Task: estimate the r²SCAN+rVV10 result for a shorted capacitor of wurtzite Al0.67Sc0.33N (0001) between VN(001) electrodes (8 cation planes thick, ordered alloy with zigzag chains of the rarer cation, rock-salt VN strained to fit the film, abrupt single-domain model) (remark: not checked against measurements).
Answer: polarisation perpendicular to the film for its central atomic structure at E = 0, relative to the h-BN-like layered phase 99.6 μC/cm², mid-film strain along the film normal, referenced to bulk with identical in-plane lattice constants -0.6 % and bulk-averaged out-of-plane polar cation–anion offset Δz_bulk 0.50 angstrom